| Crystal | Space group | System | Theory | Remark | Result |
|---|---|---|---|---|---|
| ligand-exchange intermediate for TaH2Br3(g) + AlH3(g) → TaH3Br2(g) + AlH2Br(g) | - | singlet, with both the old and the new bonds | PW6B95-D3(BJ)//ωB97X-D3(BJ) | not checked against measurements | relative enthalpy at 298 K (vs. separated reactants) -136.9 kJ mol⁻¹ |
| NH2 adsorbed on the Ir(211) surface with 1.6 preadsorbed EtCp ligands per nm² | - | 1.82 nm² cell | optB88-vdW//rev-vdW-DF2 | the same calculation in rev-vdW-DF2 missed its lab check on clean surfaces; the clean surface's cell may differ in width | change in adsorption energy relative to the clean surface (positive = weaker binding) 0.18 eV |
| bare β-Mo2N-type tetragonal W2N(001) | - | ordered monolayer of the thiol C18H38S (R-SH → RS* + ½ H2, R = octadecyl), 5.46 molecules per nm², 1 per cell | rev-vdW-DF2 | not checked against measurements | work function of the unfunctionalized surface 4.23 eV |
| H loss from SiH3CH3* to form SiH2CH3* and H* on the Si-terminated (112) facet of tetragonal-phase MoSi2 already carrying 16.9 Si adatoms per nm² | - | 1.24 nm² cell | r²SCAN+rVV10//rev-vdW-DF2 | the same calculation in rev-vdW-DF2 missed its lab check on clean surfaces' barriers; the layer has a lower arrangement that the search missed; the surface itself rearranges; counts from the reactant's rearranged layer | transition-state energy relative to the gas-phase reactant 0.02 eV; transition-state destabilisation relative to the clean surface, both energies referenced to the gas (positive = less stable) -0.03 eV |
| 4H-silicon carbide | - | Ti-N pair (Ti_Si–N_C), 4H polytype, charge +1, on the C site with 4 Si at 1.88 to 1.90 Å and the Si site with 4 C at 1.88 to 1.89 Å | r2SCAN meta-GGA | - | average partial charge from Bader analysis of 2 silicon atoms 3.3 Å away from the defect center 2.73 e; average partial charge from Bader analysis of 2 carbon atoms 3.6 Å away from the defect center -2.74 e; average partial charge from Bader analysis of 2 carbon atoms 3.8 Å away from the defect center -2.73 e |
| polar Pca2₁ phase of Hf0.5Zr0.5O2 with 6.25 cat.% Sc and H on 3.12% of anion sites | - | stress-free, one quasi-random Hf15Zr15Sc2O62H2 cell | r²SCAN+rVV10 | - | mean Born dynamical charge of Sc 3.90 e; mean Born dynamical charge of Hf 5.22 e; mean Born dynamical charge of Zr 5.31 e; mean Born dynamical charge of O -2.64 e; mean Born dynamical charge of H -0.98 e |
| O(2×2)/Ru(0001) surface with hcp-site O at 1/4 ML coverage | - | C atom (in C2H5; bonded to 3 H and C) of reacted ZnEt2 (split into C2H5Zn (on Ru) and C2H5 (on Ru)), coverage 0.57 per nm² | r²SCAN+rVV10 | other products may be lower | d_min(C–H) 1.09 Å; longest C–H bond length 1.13 Å; C–C bond length 1.51 Å; height z (z = 0 at the top heavy atom of the adsorbate-free surface) 1.4 Å |
| monoclinic hafnia | P2_1/c, no. 14 | In-F pair (In_Hf–F_O), charge -1, spin 1/2, on the O site with 3 Hf at a mean 2.08 Å, about C1 symmetry | r²SCAN on HSE06 geometries | this charge is never the stable one | total spin population on the F atoms 0.05 electrons; total spin population on the Hf atoms 0.18 electrons; total spin population on the In atoms 0.38 electrons; total spin population on the O atoms 0.39 electrons |
| amorphous Ga-Zn mixed oxide with a molar Ga-to-Zn ratio of 5:1 | - | O atom (bonded to 2 Ga and 1 Zn; 3.15 Å from the defect) at interstitial H (charge -1; as a hydroxyl; nearest metals Ga at 2.2 Å, Zn at 2.5 Å, Ga at 2.5 Å, Ga at 2.7 Å and Ga at 3.1 Å) | HSE06 on r²SCAN geometries | such values missed their lab check; a learned potential made the glass; metals trap two of the electrons; includes a lasting rearrangement of the glass | ¹⁷O quadrupole coupling C_Q (eQV_zz/h) 4.95 MHz |
| bare (10-10) surface of AlN | - | etch step *NH2 + *NH → *N + NH3(g) (NH3 forming from NH2 and a neighbouring NH; once the site has reacted with 3 HBr), 0.93 nm² cell | transition-state theory on rev-vdW-DF2//r²SCAN+rVV10 | not checked against measurements; the initial surface may have a lower form; the products lie above the transition state | log10(k/s⁻¹) for barrier crossing at 25 °C -34.1; log10(k/s⁻¹) for barrier crossing at 250 °C -13.6; log10(k/s⁻¹) for barrier crossing at 600 °C -2.7 |
| missing Si atom close to the Si2N2O/Si(001) heterointerface | - | 3.5 Å into the Si from interface 2, at a site bonded to 4 Si, Fermi level at the VBM of Si, against Si | HSE06 hybrid DFT | one site in one model; includes a wider rearrangement of the stack; its rebonding leaves an atom further out short of a bond; not checked against measurements | defect formation energy E_f for q = +2 2.39 eV; defect formation energy E_f for q = +1 2.07 eV |
| pristine C54 TiSi2(001) | - | Ti atom (bonded to 4 N, and to 2 Si of the surface) of intact adsorbed Ti(NMe2)4, coverage 0.64 per nm² | r²SCAN on r²SCAN+rVV10 geometries | the thin slab distorts; the surface is metastable, as it has a lower form; partly dissociated, with a bond stretched by over 18% | Bader effective charge of titanium in the ground state 1.85 e; Ti Bader charge (core-hole state, incl. hole charge) 1.48 e; adsorbate's uptake of Bader electrons in response to core ionisation (overstates the charge transfer) 1.14 |
| S diffusion along the Σ27 (115)[1-10] symmetric tilt grain boundary in fcc Cu | - | - | DFT (PBEsol) | the same calculation in r2SCAN missed its lab check | energy of substitutional S relative to the lowest-energy S configuration there 0.00 eV; relative energy of the substitutional S–vacancy pair on Cu sites, referenced to the most stable S state there 0.57 eV; ΔE of the S interstitial or interstitialcy vs. the most stable S configuration there 0.50 eV |
| I-doped CdTe (F-43m, 9.0×10²⁰ cm⁻³, 6.25% of Te sites substituted) | - | periodic array of neutral dopants, at the undoped r2SCAN+rVV10 lattice, no spin-orbit coupling | HSE06 on r²SCAN geometries | this method missed its lab check | rigid-band blue shift of the absorption edge of the undoped host at the same electron density 1.327 eV; rigid-band electron optical effective mass of the undoped host at equal carrier density 0.359 mₑ; unscreened plasma frequency ħω_p (rigid-band model of the undoped host, same electron density) 1.86 eV |
| reactant complex of the gas-phase oxygen transfer Rh(MeCp) + N2O → RhO(MeCp) + N2 | - | triplet | ωB97M-V//ωB97X-D3(BJ) | not checked against measurements | relative enthalpy at 298 K (vs. separated reactants) -60.7 kJ mol⁻¹ |
| amorphous In-Zn oxide (In:Zn = 1:5) | - | O atom (bonded to 1 In and 2 Zn; 2.89 Å from the defect) at interstitial H (charge -1; as H on metal; nearest metals Zn at 1.7 Å, Zn at 1.8 Å, Zn at 2.2 Å, Zn at 2.7 Å and Zn at 2.7 Å) | r2SCAN meta-GGA | not checked against measurements; a learned potential made the glass; usually not the lowest form at this charge; without the cell's charged background, about 0.2 eV higher per unit of positive charge; with the core hole its sign may differ | ΔE_B(O 1s, initial state) with respect to the pristine-film O average -0.35 eV; O 1s BE shift (initial state only, same atom, defective minus pristine) -0.15 eV |